{"compound": "Ag8As", "space_group": "I4/mmm", "method": "DFT (LDA)", "density of states within about 0.2 eV of the Fermi level [states/eV per atom]": 0.286}
{"compound": "InGa6P7", "space_group": "Imm2", "system": "neutral P interstitial, 28-atom cell, from the pure elements", "method": "DFT-PBEsol", "defect formation energy [eV]": 3.1}
{"compound": "AgCdInSe3 (010) surface", "space_group": "Cm", "system": "4.3 Å thick layer", "method": "DFT-PBEsol", "ionization potential [eV]": 5.4}
{"compound": "Ge3O8Zn2", "system": "(100)-cut slab, approximately 10 Å thick, indexed in the unit cell of the ordered structure", "method": "DFT-HSE06", "ionization potential [eV]": 7.8}
{"compound": "Pd2Sn3Sr3 (010) surface", "space_group": "C2/m", "system": "7.0 Å thick layer", "method": "DFT-HSE06", "work function [eV]": 3.6}
{"compound": "alpha-O4Sr2V", "system": "Bi incorporated on the Sr sublattice, substituted fraction x = 1/10", "method": "DFT-r2SCAN", "lattice constant a [Å]": 3.791, "lattice constant c [Å]": 12.78, "mean distance from the doped site to its 9 nearest neighbours [Å]": 2.622, "change in volume per atom [%]": 0.388}
{"compound": "BiCuS3Sr", "space_group": "Cmcm", "system": "neutral vacant S site (6-fold site), 36-atom host supercell", "method": "DFT-r2SCAN", "largest shift of a host atom [Å]": 0.394}
{"compound": "Ba2FeGe2O7", "space_group": "P-421m", "system": "Ga incorporated on the Ge sublattice, substituted fraction x = 1/8", "method": "DFT-PBEsol", "computed widest gap near the Fermi level [eV]": 1.143, "computed gap between filled and empty levels [eV]": 0.000}
{"compound": "Ge2Hf2Ti", "space_group": "P4/mbm", "system": "neutral C interstitial, 30-atom cell, chemical potentials of the pure elements", "method": "DFT-PBEsol", "defect formation energy [eV]": -1.5}
{"compound": "GeNb5", "space_group": "Cmmm", "method": "DFT-PBEsol", "density of states within about 0.2 eV of the Fermi level [states/eV per atom]": 0.839, "shear modulus (Hill average) [GPa]": 35.77, "Young's modulus (Hill average) [GPa]": 100.8, "Poisson's ratio (Hill average)": 0.408, "longitudinal speed of sound in a polycrystal [km/s]": 5.141, "transverse speed of sound in a polycrystal [km/s]": 2.023}
{"compound": "MgO2Sn", "space_group": "Ama2", "system": "N incorporated on the O sublattice (next to 1 Mg and 3 Sn), substituted fraction x = 1/16", "method": "DFT-r2SCAN", "substitution energy [eV]": 4.4}
{"compound": "copper aluminate (CuAl2O4)", "space_group": "I41/amd", "system": "Na incorporated on the Al sublattice, substituted fraction x = 1/8", "method": "DFT-r2SCAN", "remark": "doubtful: it includes the strain energy of another functional's geometry", "substitution energy [eV]": 6.3}
{"compound": "Mo2Ta3 (110) surface", "space_group": "I4/mmm", "system": "6.8 Å thick layer", "method": "N12", "work function [eV]": 4.4}
{"compound": "Mg9Sr3Zn2", "space_group": "Immm", "method": "DFT-PBEsol", "density of states within about 0.4 eV of the Fermi level [states/eV per atom]": 0.611}
{"compound": "Ga3La", "space_group": "P63/mmc", "system": "Si incorporated on the Ga sublattice, substituted fraction x = 1/18", "method": "r2SCAN+SOC", "density of states within about 0.4 eV of the Fermi level [states/eV per atom]": 0.274}
{"compound": "Ca6Pd2Ge", "space_group": "P-62m", "system": "(10-10) surface, 20.1 Å film", "method": "optB88-vdW", "work function [eV]": 2.5}
{"compound": "fergusonite LuNbO4", "space_group": "C2/c", "system": "Se substituting for O (3-fold site), 1 in 16", "method": "SCAN+rVV10", "remark": "doubtful: it includes the strain energy of another functional's geometry", "substitution energy [eV]": 6.0}
{"compound": "Cu2Mn4Ni5Pd", "space_group": "I4mm", "method": "DFT-r2SCAN", "net moment [μB per atom]": 1.6}
{"compound": "As2GeSc6Te3", "space_group": "P-1", "system": "neutral vacant Te site (site 1 of 2), 36-atom cell, chemical potentials of the pure elements", "method": "SOGGA", "remark": "doubtful: it includes the strain energy of another functional's geometry", "defect formation energy [eV]": 3.6}
{"compound": "LaCo4B4", "space_group": "P42/n", "system": "Sr substituting for La, 1 in 4", "method": "DFT-PBEsol", "density of states within about 0.4 eV of the Fermi level [states/eV per atom]": 0.528}
{"compound": "Ag4SiGeS6", "space_group": "Cm", "method": "PET-OMAD-S (machine-learned potential)", "transverse speed of sound in a polycrystal [km/s]": 1.818, "elastic Debye temperature [K]": 221.2}
{"compound": "CrH6Rb3", "space_group": "Fm-3m", "system": "neutral vacant Rb site (12-fold site), 40-atom cell, chemical potentials of the pure elements", "method": "PET-OMat-S (machine-learned potential)", "defect formation energy [eV]": 1.2}
{"compound": "BaBi3", "space_group": "Pm-3m", "system": "(111) surface, 5.8 Å film", "method": "DFT-PBEsol", "remark": "doubtful", "density of states within about 0.2 eV of the Fermi level [states/eV per atom]": 0.498}
{"compound": "Li4CuNCl2", "space_group": "Immm", "system": "(100) surface, 7.2 Å film", "method": "DFT-r2SCAN", "mean distance to the nearest neighbour [Å]": 2.021, "distance between the film's outermost nuclei [Å]": 6.047, "shortest distance between two atoms [Å]": 1.748}